Simulation summary

glassy InGaZnO4, Ga atom (bonded to 4 O; 3.67 Å from the defect) at an O vacancy (charge 0; the missing O was bonded to 1 In and 3 Zn; nearest metals Zn at 1.6 Å, Zn at 1.8 Å, In at 1.9 Å, Zn at 2.5 Å and Ga at 3.3 Å) by LAK on r2SCAN geometries (remark: such values missed their lab check; a learned potential made the glass) → quadrupole coupling C_Q of ⁷¹Ga 12.6 MHz
the reaction Ir(CH2CHCH2)2* + O* → Ir(CH2CHCH2)(CH2CCH2)* + OH* on Ir(111) by r2SCAN+rVV10//rev-vdW-DF2 (remark: the same calculation in rev-vdW-DF2 missed its lab check; the barrier may be far too high, as the path may not begin at the reactant's lowest pose) → activation barrier from the separately adsorbed reactants 1.57 eV
gaseous Zr(vinyl)4, name: tetravinylzirconium by B2GP-PLYP-D3(BJ)//ωB97X-D3(BJ) (remark: not checked against measurements) → vertical ionization energy 8.78 eV, adiabatic ionization energy (the cation is rearranged) 5.21 eV, adiabatic electron affinity 0.50 eV, anion vertical detachment energy 0.85 eV
AlCl3 on F-terminated monoclinic HfO2(-111), 18.3 F per nm², molecular adsorbate, areal density 0.76 nm⁻² by ωB97M-V//r2SCAN+rVV10 (remark: not checked against measurements; counts from the monomer, though the vapour can be largely dimers; the surface is metastable, as it has a lower form; a bond of the surface opens) → adsorption energy (negative if bound) -1.67 eV
isolated Cr⁰–Ba⁰ atom pair, lowest-energy electronic solution found, vs. two non-interacting atoms by scalar-relativistic PBE0 (remark: not checked against measurements) → interaction energy (0.7 Å apart) 643.6 eV, interaction energy (0.8 Å apart) 402.8 eV, interaction energy (0.9 Å apart) 254.1 eV, interaction energy (1 Å apart) 159.2 eV, interaction energy (1.1 Å apart) 103.0 eV, interaction energy (1.2 Å apart) 68.07 eV
N on O's site in amorphous In-Ga-Zn oxide (In:Ga:Zn = 1:2:1), at an O site originally bonded to Ga at 1.85 Å, Zn at 1.94 Å, In at 2.27 Å by r²SCAN (remark: a learned potential made the glass; not checked against measurements, and a related check on crystals missed; one site in one model) → reaction energy of filling the O vacancy (negative if favourable) (from ½N2, charge 0 when empty and -1 when filled, Fermi level at the conduction band minimum) 0.47 eV, reaction energy of filling the O vacancy (negative if favourable) (from ½N2, charge +2 when empty and -1 when filled, Fermi level at the conduction band minimum) -0.27 eV
substitutional nitrogen impurity (N_O) in an amorphous oxide of In and Zn in the atomic ratio 1:5, O site originally coordinated by four Zn atoms at 1.95, 1.96, 1.96 and 2.01 Å by HSE06 (relaxed in HSE06) (remark: a learned potential made the glass; not checked against measurements, and a related check on crystals missed; one site in one model) → transition level below conduction band (+1/0) 0.43 eV, transition level below conduction band (0/-1) 0.82 eV, transition level above valence band (+1/-1) 1.39 eV, transition level above valence band (+1/0) 1.59 eV, transition level above valence band (0/-1) 1.20 eV
the gas-phase reaction ZrEt4 → ZrEt3 + Et by a collision-limit estimate on r2SCAN-D4//PBE0-D3(BJ) (remark: not checked against measurements) → log10 of an upper bound on the high-pressure rate constant in s⁻¹ (200 °C) -9.4, log10 of an upper bound on the high-pressure rate constant in s⁻¹ (300 °C) -4.4, log10 of an upper bound on the high-pressure rate constant in s⁻¹ (400 °C) -0.8
gas-phase formation of MoO2(SiCl3)Br and HBr from MoO2Br2 and SiHCl3 by silylation by PW6B95-D3(BJ)//ωB97X-D3(BJ) (remark: not checked against measurements) → activation enthalpy at 298 K (from separated reactants, singlet path) 166.3 kJ/mol
diamond cubic Si [Fd-3m], Au on Si's site next to interstitial O, charge -1, Cs symmetry, atom: the defect's O, with 2 Si as neighbours by r²SCAN → bond angle Si-O-Si 167 degrees
V_OH defect (one H inside an O vacancy) in a-In-Ga-Zn-O with In:Ga:Zn = 5:1:6, defect charge -1, H bridging Zn and In at 1.64 and 2.24 Å respectively, H to nearest O 2.61 Å by r²SCAN (remark: a learned potential made the glass; this method's wavenumbers just missed their lab check) → highest harmonic wavenumber of H 1438 cm-1, Bader charge of H -0.47 e
gas-phase ion-pair process e⁻ + BH(OH) → BH⁺ + OH⁻ + e⁻ by r2SCAN-D4//ωB97X-D3(BJ) (remark: not checked against measurements) → thermochemical threshold energy at 0 K 13.72 eV